First-principles data

formula & space group & system & functional & remark & specific surface energy [J m⁻²] & observed \\
\hline
KRbSe5 & Cm, No. 8 & (010) surface, d_slab = 8.4 Å & HISS & doubtful: it includes the strain energy of another functional's geometry & 0.17 & - \\
RhMgSr2O6 & I4/m, No. 87 & (100) surface, d_slab = 8.3 Å & HSE06 & not the ground state; doubtful: it includes the strain energy of another functional's geometry & 1.06 & - \\
CaPtP & P63/mmc & (11-20) surface, 8.0 Å film & r2SCAN & - & 1.26 & - \\
ZnTe & P6422 & (11-20) surface, 11.4 Å film & r²SCAN+rVV10 & - & 0.54 & ZnTe (F-43m): surface energy = 0.56 J/m² ((110) face, fracture energy, fracture experiments) \\
Al8Ir2V & Immm, No. 71 & (001) surface, d_slab = 11.1 Å & MACE-MPA-0 (machine-learned potential) & - & 1.76 & - \\
Ni2PtFe2Mn & P4mm, No. 99 & (110) surface, d_slab = 7.4 Å & HSE06 & not the ground state; doubtful: it includes the strain energy of another functional's geometry & 1.82 & - \\
Al3Pd4Ti & R-3m, No. 166 & (11-20) surface, d_slab = 4.3 Å & EAM (force field) & - & 1.25 & - \\
Al5Ni2Ta & I4/mmm, No. 139 & (100) surface, d_slab = 5.9 Å & SG4 & doubtful: it includes the strain energy of another functional's geometry & 2.02 & - \\
Cu4NiPt5 & P4/mmm, No. 123 & (110) surface, d_slab = 5.8 Å & HSE06 & doubtful: it includes the strain energy of another functional's geometry & 1.81 & - \\
CrN & I4/m & (100) surface, 11.2 Å film & SevenNet-l3i5 (machine-learned potential) & - & 0.81 & - \\
PtMo2Ti3 & P4/mmm, No. 123 & (110) surface, d_slab = 8.9 Å & LDA & doubtful: it includes the strain energy of another functional's geometry & 2.59 & - \\
Ag8Cu & R-3 & (0001) surface, 6.9 Å film & HISS & doubtful: it includes the strain energy of another functional's geometry & 0.81 & - \\
TiIrGe & Pnma & (010) surface, 5.9 Å film & r²SCAN+rVV10 & doubtful: it includes the strain energy of another functional's geometry & 2.29 & - \\
In5AsSb4 & Cm, No. 8 & (010) surface, d_slab = 9.1 Å & r2SCAN & - & 0.44 & - \\
SnCo2Ge & P21/c, No. 14 & (010) surface, d_slab = 9.4 Å & PBEsol & - & 1.69 & - \\
Sn4GeSe5 & I4 & (110) surface, 13.1 Å film & LDA & doubtful: it includes the strain energy of another functional's geometry & 0.38 & - \\
Heusler ScCu2Ga & Fm-3m & (110) surface, 4.3 Å film & PET-OMAD-S (machine-learned potential) & - & 1.37 & - \\
Cu3Au-type Ir3Ti & - & (311) surface, d_slab = 6.9 Å & r2SCAN & - & 3.26 & - \\
Zn3AuSr & I4mm, No. 107 & (100) surface, d_slab = 4.3 Å & PBEsol & - & 0.89 & - \\
Al2WV3C2 & P3m1, No. 156 & (11-20) surface, d_slab = 5.8 Å & SOGGA & doubtful: it includes the strain energy of another functional's geometry & 3.23 & - \\
Au4MgCa2Sr & R-3m, No. 166 & (10-10) surface, d_slab = 7.2 Å & PET-OMAD-S (machine-learned potential) & - & 0.69 & - \\
beryllium hydride & I-42d, No. 122 & (110) surface, d_slab = 8.3 Å & r2SCAN & - & 0.95 & - \\
Ag3W5 & Immm, No. 71 & (010) surface, d_slab = 11.3 Å & HSE06 & doubtful: it includes the strain energy of another functional's geometry & 2.20 & - \\
Pt12W & Im-3, No. 204 & (001) surface, d_slab = 3.7 Å & PBEsol & - & 2.28 & - \\
AgCaSr & C2/m, No. 12 & (110) surface, d_slab = 8.1 Å & r2SCAN & - & 0.62 & - \\
La2PdGa10 & I4/mmm & (101) surface, 4.3 Å film & r2SCAN & - & 0.98 & - \\
Al3CuCo2 & P4/mmm, No. 123 & (110) surface, d_slab = 4.0 Å & PBEsol & - & 2.11 & - \\
RuLaSbO6 & P312, No. 149 & (11-20) surface, d_slab = 10.5 Å & PBEsol & doubtful: the cells may be in different spin or electronic states, so their differences needn't come from the stated change & 1.10 & - \\
AlNiSc & P-62m, No. 189 & (10-10) surface, d_slab = 11.8 Å & PBEsol & - & 1.97 & - \\
Ag5Ti2 & I4/mmm, No. 139 & (110) surface, d_slab = 6.1 Å & EAM (force field) & - & 1.09 & - \\
Si2CGe & Fmm2, No. 42 & (110) surface, d_slab = 9.7 Å & LDA & doubtful: it includes the strain energy of another functional's geometry & 1.24 & - \\
Ag2SbF8 & C2/m, No. 12 & (100) surface, d_slab = 10.0 Å & BEEF-vdW & doubtful: it includes the strain energy of another functional's geometry & 0.15 & - \\